{"compound": "interstitial H near the interface of nitrided SiO2 on 4H-SiC(11-20)", "system": "5.5 Å into the amorphous SiO2 from interface 1, bonded to 1 O at charge +1, bonded to 1 Si at charge -1, Fermi level at the VBM of 4H-SiC, against H2 molecules", "method": "HISS", "remark": "one site in one model; its depth differs with its charge; not checked against measurements", "E^f (q = +1) [eV]": -0.61, "E^f (q = -1) [eV]": 3.95}
{"compound": "polar orthorhombic Hf₀.₅Zr₀.₅O₂ (space group Pca2_1) with 12.5% of the cations replaced by La and 6.25% by W", "system": "zero external stress, random alloy modelled by one Hf₁₃Zr₁₃La₄W₂O₆₄ SQS", "method": "r²SCAN+rVV10", "density ρ [g/cc]": 8.059, "effective polar phonon wavenumber [1/cm]": 267}